First-principles data

InKSn in F-43m was studied in PBE+D3(BJ), where its min. optical phonon freq. at Γ (imag. as negative) equals 115.8 cm^-1.
AsGa4PSb2 in Pm was studied in SevenNet-l3i5 (machine-learned potential), where its min. optical phonon freq. at Γ (imag. as negative) equals 57.80 cm^-1.
Pb3S2Se in P-3m1 was studied in r2SCAN, where its min. optical phonon freq. at Γ (imag. as negative) equals 35.54 cm^-1.
Al3Ga4P7 in R3m was studied in PET-MAD-S 1.6 (machine-learned potential), where its min. optical phonon freq. at Γ (imag. as negative) equals 46.00 cm^-1.
Within SevenNet-l3i5 (machine-learned potential), GeSi in Pmma is found to have a min. optical phonon freq. at Γ (imag. as negative) of 118.1 cm^-1.
Within PET-MAD-S 1.6 (machine-learned potential), NbP in I41md (+1.5% uniaxial strain along [001]) is found to have a min. optical phonon freq. at Γ (imag. as negative) of 174.2 cm^-1.
Within MACE-MPA-0 (machine-learned potential), B4ReTc in C2/m is found to have a min. optical phonon freq. at Γ (imag. as negative) of 121.7 cm^-1.
Within MACE-MPA-0 (machine-learned potential), cubic antiperovskite Ba3NSb is found to have a min. optical phonon freq. at Γ (imag. as negative) of -79.70 cm^-1.
Within PET-OMat-S (machine-learned potential), CdMg3Se2Te2 in Pmmm is found to have a min. optical phonon freq. at Γ (imag. as negative) of -30.64 cm^-1.
GaIn2P3 in Imm2 was studied in SevenNet-0 (machine-learned potential), where its min. optical phonon freq. at Γ (imag. as negative) equals 71.40 cm^-1.
Ag3Cu2NiSn2 in Amm2 was studied in PET-OMat-S (machine-learned potential), where its min. optical phonon freq. at Γ (imag. as negative) equals 43.15 cm^-1.
Within PET-OMat-S (machine-learned potential), WCr7 in P2/m is found to have a min. optical phonon freq. at Γ (imag. as negative) of 121.4 cm^-1.
Ga4HfV in Pmmm was studied in PET-OMat-S (machine-learned potential), where its min. optical phonon freq. at Γ (imag. as negative) equals 52.09 cm^-1.
Within PET-OMat-S (machine-learned potential), cobalt(II) aluminate in Fd-3m ((001) plane strained biaxially by +3.6%) is found to have a min. optical phonon freq. at Γ (imag. as negative) of 177.8 cm^-1.
C6PbSi5 in P3m1 was studied in GFN1-xTB (tight binding), where its min. optical phonon freq. at Γ (imag. as negative) equals 72.33 cm^-1.
Cl4P4W6Y in P-1 was studied in PET-MAD-S 1.6 (machine-learned potential), where its min. optical phonon freq. at Γ (imag. as negative) equals 25.17 cm^-1.
Within PBE, NiCuAl2 in Cm is found to have a min. optical phonon freq. at Γ (imag. as negative) of 124.0 cm^-1.
GaIn2PSb2 in P3m1 was studied in PET-OMAD-S (machine-learned potential), where its min. optical phonon freq. at Γ (imag. as negative) equals 34.62 cm^-1.
Within WC, As2BiO10Sb in P-1 is found to have a min. optical phonon freq. at Γ (imag. as negative) of 78.05 cm^-1.
Within rVV10, Al2B2N3Sb in P-6m2 is found to have a min. optical phonon freq. at Γ (imag. as negative) of -414.0 cm^-1.
Within r2SCAN, Cd3HgS3Se in P3m1 is found to have a min. optical phonon freq. at Γ (imag. as negative) of 24.39 cm^-1.
Within SevenNet-0 (machine-learned potential), HfO4W in Pc is found to have a min. optical phonon freq. at Γ (imag. as negative) of 69.89 cm^-1.
rhombohedral elemental bismuth in R-3m was studied in PBEsol, where its min. optical phonon freq. at Γ (imag. as negative) equals 66.80 cm^-1.
Within PBE, niobium monoarsenide in P6_3/mmc is found to have a min. optical phonon freq. at Γ (imag. as negative) of 181.0 cm^-1.